compound	space group	case	functional	remark	result
hydroxylated α-Al2O3(0001) surface with 15.3 bridging OH groups per nm²	-	band of the skeletal bend at C bonded to O and Ru (mixed with the skeletal bend at Ru bonded to six C and O; the 2nd highest in wavenumber of 3 such; 2 modes per cell) at the reacting site after the step Ru(dmbd)(CO)3 → Ru(dmbd)(CO)2* + CO (dmbd = 2,3-dimethylbutadiene), cell area 1.4 nm²	rev-vdW-DF2	not checked against measurements; the product may have lower forms; less sure, as it couples to atoms that were held	out-of-plane IR intensity per cell 0.2 km/mol
low-cristobalite SiO2(101) with 4.9 single silanol groups per square nanometre	-	reaction O-SiHMe2* + O3 → O-SiHMe(OOOMe)* (oxidant's insertion; following O-H* + SiH2Me2 → O-SiHMe2* + H2; the grafted Si is bonded to one O of the surface), 1.63 nm² surface cell	r²SCAN+rVV10	not checked against measurements; other bonds change too	energy of the product relative to the separated reactants -3.10 eV
Zn diffusion in bulk hcp Ru	-	-	r2SCAN	this method missed its lab check	diffusion activation energy Q, including any defect formation 4.71 eV
hydroxylated m-HfO2(-111) with 2.3 terminal and 2.3 bridging OH groups per nm²	-	band of the antisymmetric C-H stretch of CH3 bonded to Al and Hf (one mode per cell) at the reacting site after the step O-H* + AlMe3 → O-AlMe2* + CH4, cell area 1.3 nm²	PBEsol	the product may have lower forms	mean internuclear distance r of the bonds taking part in the stretch 1.102 Å
amorphous Ga-Zn oxide (Ga:Zn = 1:1)	-	O atom (neighbours Ga at 1.81 Å (which has 4 O), Ga at 1.85 Å (4 O), Zn at 1.98 Å (5 O)), defect-free, quenched sample 1, 1 eV broadening, energy scale calibrated to ZnO's measured peak	r²SCAN with a full core hole	not checked against measurements; a learned potential made the glass	O K-edge XANES peak height (absolute cross section, peak 1 of 2) 1.04 Mb; O K-edge XAS peak cross-section (peak 2 of 2) 0.68 Mb
amorphous mixed oxide of indium, gallium and zinc in the atomic proportions 1:2:1	-	O atom (bonded to 2 In and 2 Ga; 3.45 Å from the defect) at an O vacancy with one H 3.9 Å away (charge -1; as H on metal; the missing O was bonded to 1 In, 2 Ga and 1 Zn; the metals nearest to the vacant site are Ga at 1.8 Å, In at 2.0 Å, In at 2.2 Å, Zn at 2.5 Å and In at 3.2 Å)	HSE06 on r²SCAN geometries	such values missed their lab check; a learned potential made the glass; the structure isn't a minimum in HSE06; metals trap two of the electrons, and in HSE06 such forms are almost never as stable as charge +1	electric quadrupole coupling constant C_Q of the O-17 nucleus 3.72 MHz
slab of Si(100)-(2×1) with one NH2 and one H bonded to every dimer, NH2 lining one side of the row and H the other	-	etch step (*Si)2(*SiH)Si(NH2) + HCl(g) → (*Si)2(*SiH)SiCl + NH3(g) (HCl replacing NH2), 1.18 nm² surface cell	r²SCAN+rVV10	this method missed its lab check on barriers; a higher saddle may lie on the way; the saddle covers only a later part of the step; the saddle covers only part of the step	backward activation energy E_a,b (adsorbed products as reference) 0.48 eV
MoO2Br2* dissociation to MoO2Br* + Br* on CO/Mo(321) with 7.2 CO species/nm²	-	surface cell area 1.11 nm²	r²SCAN+rVV10//rev-vdW-DF2	the same calculation in rev-vdW-DF2 missed its lab check on clean surfaces' barriers; the saddle has no imaginary mode on a rigid slab; the layer rearranges into a higher form than its reference, and a lower one may exist; the clean surface's value is doubtful	change in transition-state energy from the clean surface, with both energies relative to the gas 2.68 eV
bare Ir(111) slab	-	C atom (bonded to 3 H and C; one of 4 alike) of intact adsorbed Hf(NEtMe)4, adsorbed at a surface density of 0.63 × 10¹⁴ per cm²	RPBE ΔSCF on r²SCAN+rVV10 geometries	its lab check passed, but had no case like this; the hole is probably overscreened in this small cell; a charge-transfer final state, so the main line may lie higher	C 1s core-level binding energy relative to E_F (calibrated against one experimental peak) 285.15 eV
alpha-GaN	-	defect pair of a Cd-for-Ga substitution and a Mn-for-Ga substitution, charge -1, spin 2, about Cs symmetry, nucleus: N with 1 Mn at 1.87 Å, 2 Ga at 1.90 Å and 1 Cd at 2.22 Å, 1.87 Å from the atom with the most spin	HSE06	-	¹⁴N isotropic hyperfine coupling constant -1.62 MHz; dipolar hyperfine coupling T of ¹⁴N (A∥ = A_iso + 2T) -1.96 MHz; net spin within the atom's Voronoi cell -0.057 electrons; atomic s spin population ρ_s (PAW sphere) -0.004 electrons; p-projected spin magnetization within the atom's PAW sphere -0.063 electrons
titanium silicide TiSi2	Cmcm	I interstitial migration, in its stable configuration I displaces Si and occupies its site, along [001], where diffusion is fastest, HI and H2 partial pressures of 1 bar each, dilute limit assumed, compound formation neglected	r²SCAN + harmonic transition-state theory	not checked against measurements; the lowest interstitial has a host atom off its site, which may take a high barrier to reach; the small cell strains the interstitial, raising its energy; the small cell strains the saddle, raising its energy; a lower path may have been missed; reaching this path from the most stable site may cost more	log10 P (permeability in atoms/m/s, T = 100 °C) -134.7; log10 P (permeability in atoms/m/s, T = 400 °C) -67.4; log10 P (permeability in atoms/m/s, T = 800 °C) -36.1
wurtzite AlN	-	defect pair of a Be-for-Al substitution and a S-for-N substitution, charge +1, spin 1/2, about Cs symmetry, nucleus: N with 3 Al at 1.90 Å, with the most spin	r²SCAN on HSE06 geometries	in a test radical the isotropic part was over 25% off the all-electron value	¹⁴N isotropic hyperfine coupling constant 42.4 MHz; dipolar hyperfine coupling T of ¹⁴N (A∥ = A_iso + 2T) 33.7 MHz
Ge(111) surface with each topmost Ge atom bonded to one H atom	-	etch step (*Ge)GeHCl2 + HCl(g) → *GeH + GeHCl3(g) (HCl breaking the last Ge-Ge back bond), 1.25 nm² surface cell	r²SCAN+rVV10	its k-points omit Γ, so the gap may be too wide	E_HOMO (slab, before reaction, vs. vacuum) -5.13 eV; E_LUMO − E_vac of the slab before reaction -3.64 eV; slab HOMO energy vs. vacuum after reaction, with any gas-phase product removed -4.69 eV